When the reaction H2* + F* → HF* + H* on Mo(110) precovered with 8.0 O per nm² (surface cell area 1.12 nm²) is calculated with optB88-vdW//rev-vdW-DF2 (remark: the same calculation in rev-vdW-DF2 missed its lab check on clean surfaces' barriers), the activation barrier from the separately adsorbed reactants is 0.99 eV and the reverse activation barrier from the separately adsorbed products is 0.53 eV. When the gas-phase dissociative ionization e⁻ + MeNO2 → NO2 + CH3⁺ + 2 e⁻ (parent molecule: nitromethane) is calculated with CCSD(T)//ωB97X-D3(BJ), the thermochemical threshold energy at 0 K is 12.35 eV. When an In atom (neighbours O at 2.10, 2.13, 2.19, 2.22, 2.26 and 2.27 Å; nearest metal Zn at 3.06 Å; 4.82 Å from the defect) at an O vacancy (charge +1; the missing O was bonded to 3 In and 1 Ga; nearest metals Ga at 1.8 Å, In at 2.3 Å, In at 2.5 Å, In at 2.7 Å and Ga at 3.3 Å) in low-density a-InGaZnO$_4$ (ρ = 5.53 g/cm³) is calculated with r2SCAN (remark: a learned potential made the glass; this form is never the stable one in HSE06), the net s spin on the atom (in its PAW sphere) is 0.003 electrons, the net p spin on the atom (in its PAW sphere) is 0.003 electrons and the net d spin on the atom (in its PAW sphere) is 0.001 electrons. We ran r²SCAN+rVV10 on a free-standing (111) film of 5 cation layers cut from monoclinic (P21/c) ZrO2 (with 1 H2O taken up on each face per 49 Å² cell) (remark: not checked against measurements) and found that its spacing between cation layers 1 and 2 (counted from the surface, mean of both faces) is 2.845 Å and its spacing between cation layers 2 and 3 (counted from the surface, mean of both faces) is 2.848 Å. We ran r²SCAN+rVV10 on niobium atom replacing zirconium in a free-standing 1T-ZrSe$_2$ monolayer (remark: not checked against measurements) and found that its formation energy when neutral (from bcc Nb and hcp Zr) is 2.32 eV. We ran HSE06 on r²SCAN+rVV10 geometries on a stack of 3 WSe$_2$ monolayers arranged AbA, BcB, CaC from bottom to top (stacking written from the bottom layer up, anion sites capitalized) (remark: not checked against measurements) and found that its calculated band gap is 1.8 eV. We ran r²SCAN+rVV10//rev-vdW-DF2 on the reaction Co(acac)3(g) + SiH3CH3(g) → CoSi(s) + 13/5 CH2CCHCCH(g) + 3 CO2(g) + 83/10 H2(g) (acac: acetylacetonate) (remark: this method missed its lab check, putting depositions too far uphill) and found that its electronic reaction energy is 14.70 eV, its reaction free energy with each gas at 1 bar (200 °C) is 4.70 eV, its reaction free energy with each gas at 1 bar (300 °C) is 3.00 eV and its reaction free energy with each gas at 1 bar (400 °C) is 1.29 eV. We ran r2SCAN on interstitial N at the coincidence interface of RhAl(110) with O-terminated α-quartz SiO$_2$(0001) (Γ = 1/1.25 atoms/nm², 10:6 interface supercell, twisted by 0°, SiO$_2$ lattice strained 0.9% and -1.1%) (remark: this method missed its lab check; an idealized interface, with no sites tried inside the SiO2; the partner has distorted; the conductor would break within itself first; the fracture surfaces are metastable; the bare oxygen-rich face may have a lower form) and found that its Rice-Wang change in the work of separation per solute atom (negative if embrittling) (solute on the RhAl fracture surface) is -0.19 eV and its change in the work of separation per area (solute on the RhAl fracture surface) is -0.02 J/m².